| Crystal | Symmetry | Case | Theory | Remark | Result | measured |
|---|---|---|---|---|---|---|
| tungsten chromium sulfide (WCrS<sub>6</sub>) | P4/mmm | - | DFT (PBEsol) | doubtful: the run may have ended in a false, metastable or unconverged electronic or spin state | net spin moment 0.00 Bohr magnetons per atom | - |
| gallium telluride (Ga<sub>7</sub>Te<sub>10</sub>) | R32 | under an applied pressure of 4 GPa | HSE06@PBE | - | calculated band gap 1.49 eV | - |
| LiBiO3 | R-3c | at 8 GPa | RPBE | - | calculated minimum direct band gap 1.144 eV | LiBiO3 (Pccn) at ambient pressure: optical gap 1.8 eV (diffuse reflectance) |
| Mg-Au-Sn compound MgAu<sub>4</sub>Sn | F-43m | - | DFT (PBE) | - | theoretical density 12.49 g/cm3; nearest-neighbor distance averaged over all atoms 2.953 Å; cell parameter a 7.910 Å; average distance from the Au site to its 6 nearest neighbors 2.797 Å | - |